Task: estimate the DFT (PBEsol) result for a neutral Ta-on-Cu antisite in Ta4CuGa in P4/mcc (24-atom cell, from the pure elements).
Answer: formation energy E_f 1.62 eV

Q: What does rev-vdW-DF2 give for a B dopant on a Se site (site 3 of 3) in hafnium triselenide (HfSe3) in P2_1/m, no. 11 (1 out of 24)?
A: The calculated occupied-unoccupied gap is 0.000 eV.

Task: estimate the TM result for a Cd dopant on an Al site in copper zinc aluminum selenide (Cu2ZnAlSe4) in I-42m, no. 121 (1 out of 4) (remark: doubtful: it includes the strain energy of another functional's geometry).
Answer: ΔE_sub 1.57 eV

Q: What does HSE06 hybrid DFT give for a Pd dopant on a Pt site (site 1 of 7) in Pt11Al5 intermetallic in P2/m, no. 10 (1 out of 22)?
A: The near-Fermi-level density of states (DOS, window half-width ≈ 0.4 eV) is 0.289 states/eV per atom.

Task: estimate the vdW-DF result for an Ir dopant on a vanadium site in scandium vanadate (ScVO4) in C2/c, no. 15 (1 out of 4) (remark: doubtful: it includes the strain energy of another functional's geometry).
Answer: ΔE_sub 7.52 eV

Q: What does r2SCAN meta-GGA give for WC-type molybdenum phosphide?
A: The near-Fermi-level density of states (DOS, window half-width ≈ 0.4 eV) is 0.385 states/eV per atom.

Task: estimate the r2SCAN meta-GGA result for C14 Laves phase Mg2Cu3Si.
Answer: atomic volume 14.0 A^3/atom

Task: estimate the r2SCAN meta-GGA result for NiAu2In intermetallic in I4/mmm, no. 139.
Answer: calculated energy band gap 0.00 eV

Q: What does r2SCAN meta-GGA give for a neutral Cd interstitial in Cd5ZnS2Te4 in P3m1, no. 156 (48-atom supercell, referenced to the pure elements)?
A: The formation energy E_f is 1.94 eV.

Q: What does OFR2 give for Ge3Sn3Si2 in Cm (remark: doubtful: it includes the strain energy of another functional's geometry)?
A: The excess enthalpy over a mechanical mixture of I-42m Ge3Si5 and I-42m Ge3Sn5 is 35.62 meV per atom.

Q: What does HSE12s give for the (110) face of cobalt(II) chromate (CoCrO4) in Cmcm, no. 63 (8.9 Å thin film)?
A: The maximum spin magnetic moment on a single atom is 2.728 μB.

Task: estimate the SevenNet-l3i5 (machine-learned potential) result for a neutral vacant Se site (next to 2 Hf and 1 Ti) in a sheet of hafnium titanium vanadium selenide (HfTiVSe6) (27-atom supercell, referenced to the pure elements).
Answer: formation energy E_f 1.66 eV